Simulation summary

amorphous Si3N4 with 4.3 NH2 and 4.3 NH per nm², reaction [C11H19O2]* + Hf(NMe2)4 → NMe2* + [C11H19O2]Hf(NMe2)3 (Hf(NMe2)4 = tetrakis(dimethylamido)hafnium) at a full inhibitor layer of 2,2,6,6-tetramethyl-3,5-heptanedione (enol) (bound by Hthd + NH2* → C11H19O2* + NH3; 1.7 per nm²), 1.16 nm² cell, gas at 10 Pa
functional: transition-state theory on ωB97M-V//r2SCAN+rVV10
remark: not checked against measurements; from a constrained structure, not a true saddle; its edge-sharing tetrahedra may be unusually reactive; one patch of a glass that a learned potential made; the slab has a lower form; with estimated vibrations
log10 of the surface reaction rate constant relative to the adsorbed state, k in s⁻¹, T = 250 °C: -57.8

amorphous InGaZnO4 of low density (5.53 g/cm³), O atom (of a hydroxyl; neighbours In at 2.18 Å (which has 5 O), In at 2.30 Å (5 O), In at 2.35 Å (6 O); H at 0.977 Å; 0.98 Å from the defect) at interstitial H (charge +1; as a hydroxyl; nearest metals In at 2.6 Å, In at 2.6 Å, In at 2.7 Å, Ga at 2.8 Å and Ga at 2.8 Å)
functional: HSE06 on r2SCAN geometries
remark: such values missed their lab check; a learned potential made the glass; includes a lasting rearrangement of the glass
C_Q(¹⁷O): -4.83 MHz
asymmetry parameter η of the electric field gradient tensor: 0.57

bare Co(0001) surface, Si atom (bonded to N and 3 C) of intact adsorbed SiMe3(NMe2), at a coverage of 1.19/nm²
functional: RPBE ΔSCF on r2SCAN+rVV10 geometries
remark: not checked against measurements; the hole is probably overscreened in this small cell
core-level Si 2p3/2 binding-energy shift (relative to Si bonded to N and 3 C in gaseous SiMe3(NMe2), after adding the adsorbate-free surface's work function): 0.05 eV

W (Im-3m, No. 229), interstitial Br (Br_i), most stable configuration, 5 W neighboring Br, off-lattice host W, Br chemical potential from HBr (reactant) and H2 (product)
functional: r2SCAN+rVV10 on rescaled r2SCAN geometries
remark: not checked against measurements; the small cell strains the interstitial, raising its energy
solution energy E_sol excluding zero-point energy: 11.93 eV
ZPE-corrected solution energy (ZPE from r2SCAN): 11.96 eV